According to r²SCAN, an O atom (bonded to 1 In, 1 Ga and 1 Zn; 3.72 Å from the defect) at an O vacancy (charge 0; the missing O was bonded to 1 In, 1 Ga and 2 Zn; nearest metals Ga at 1.5 Å, Zn at 1.8 Å, In at 2.3 Å, Zn at 2.6 Å and Ga at 3.4 Å) in amorphous InGaZnO4 (cooled at 270 K/ps) (remark: not checked against measurements; a learned potential made the glass; the structure isn't a minimum in HSE06; includes a lasting rearrangement of the glass; with the core hole its sign may differ) has a ΔEB(O 1s, initial state) with respect to the pristine-film O average of -0.54 eV and an initial-state O 1s core-level shift (CLS) from the same atom's binding energy in the pristine structure of -0.02 eV.